Formula; Space group; Functional; Remark; ω_max(Γ) [cm-1]
SiWO5; Pmma; PET-OMat-S (machine-learned potential); without LO-TO splitting; 813
rock-salt GdN; -; PBEsol; "doubtful: the result may have an error that comes from the set-up or the analysis; without LO-TO splitting"; 158